Computed values

Within DFT-r2SCAN, vanadium (V, which isn't a vacancy) on Si's site in beta-Si3N4 (P63/m) is found to have a shortest V–N bond length, q = 0 of 1.85 Å, a displacement of V from the lattice site in charge state 0 of 0.09 Å, a shortest V–N bond length, q = -1 of 1.88 Å, a displacement of V from the lattice site in charge state -1 of 0.15 Å, a shortest V–N bond length, q = -2 of 1.98 Å and a displacement of V from the lattice site in charge state -2 of 0.18 Å.